GaN (0001) bearing three Cl atoms for each four Ga atoms of the top layer, one impact of a neutral 50 eV Ar atom, incident along the normal, aimed at a point 0.1 Å from the highest atom, which is Cl, on a line that passes 0.13 Å from Cl 2.1 Å above the top and 0.40 Å from Ga at the top, slab at 0 K; r²SCAN molecular dynamics (remark: one trajectory, not a mean); final KE of the retained atoms (t = 475 fs): 13.01 eV; potential energy change at the end of the simulation (475 fs): 20.34 eV; accumulated damping loss E<sub>damp</sub> to the surrounding solid at the last time step (t = 475 fs): 13.26 eV
Si(111), with one Cl on each top Si atom, one impact of a neutral 50 eV Ar atom, incident along the normal, aimed at a point 0.1 Å from the highest Si atom, on a line that passes 0.10 Å from Cl 2.1 Å above the top and 0.10 Å from Si at the top, slab at 0 K; r²SCAN molecular dynamics (remark: the slab is thin for this impact; one trajectory, not a mean); final KE of the retained atoms (t = 328 fs): 3.88 eV; potential energy change at the end of the simulation (328 fs): 12.92 eV; accumulated damping loss E<sub>damp</sub> to the surrounding solid at the last time step (t = 328 fs): 31.56 eV
bare (100) face of W, one impact of a neutral 25 eV He atom, incident along the normal, on a line that passes 1.81 Å from W at the top and 1.89 Å from W at the top, slab at 0 K; r²SCAN molecular dynamics (remark: the total energy wasn't well conserved; one trajectory, not a mean); final KE of the retained atoms (t = 539 fs): 3.78 eV; potential energy change at the end of the simulation (539 fs): 6.36 eV; accumulated damping loss E<sub>damp</sub> to the surrounding solid at the last time step (t = 539 fs): 8.14 eV
bare amorphous Al2O3, one impact of a neutral 35 eV Ar atom, incident along the normal, aimed at a point 0.1 Å from the highest Al atom, on a line that passes 0.10 Å from Al 0.5 Å below the top and 1.69 Å from O at the top, slab at 0 K; r²SCAN molecular dynamics (remark: one trajectory, not a mean; a learned potential made the glass); final KE of the retained atoms (t = 239 fs): 12.25 eV; potential energy change at the end of the simulation (239 fs): 11.23 eV; accumulated damping loss E<sub>damp</sub> to the surrounding solid at the last time step (t = 239 fs): 10.54 eV
rearranged form of amorphous SiO2 with F, one impact of a neutral 50 eV Ar atom, incident along the normal, aimed at a point 0.1 Å from the highest Si atom, on a line that passes 0.89 Å from F 0.8 Å above the top and 0.10 Å from Si 0.4 Å below the top, slab at 0 K; r²SCAN molecular dynamics (remark: one trajectory, not a mean; a learned potential made the glass); final KE of the retained atoms (t = 311 fs): 12.38 eV; potential energy change at the end of the simulation (311 fs): 17.29 eV; accumulated damping loss E<sub>damp</sub> to the surrounding solid at the last time step (t = 311 fs): 15.51 eV